First-principles data

MnOsSi2 (space group P21) | mTASK | net magnetic moment: 0.75 μB per atom
LaIrSbO6 (space group P312, No. 149), ε_biax = -3% in the (0001) plane | LDA | net magnetic moment: 0.09 μB per atom
UIrGa5 (space group P4/mmm) | PBEsol | net magnetic moment: 0.00 μB per atom
Co3InSn2 (space group P4mm, No. 99) | vdW-DF-C09 | net magnetic moment: 0.60 μB per atom